Simulation summary

According to SevenNet-0 (machine-learned potential), SrMnPb (P4/nmm) (remark: not the ground state; without LO-TO splitting) has a highest zone-center phonon frequency of 132 cm⁻¹.
According to SevenNet-l3i5 (machine-learned potential), LaIrRhPt3 (Imma) (remark: without LO-TO splitting) has a highest zone-center phonon frequency of 226 cm⁻¹.